DFT results

DFT-r2SCAN run on CaAu6Ga [#123] finished: states at the Fermi level per eV per atom of its element (Ca 3d) = 0.27, states at the Fermi level per eV per atom of its element (Au 5d) = 0.089, states at the Fermi level per eV per atom of its element (Ga 4s) = 0.095, states at the Fermi level per eV per atom of its element (Ga 4p) = 0.57
DFT-r2SCAN run on MgH4C4O6 [#23] finished: bulk modulus = 49 GPa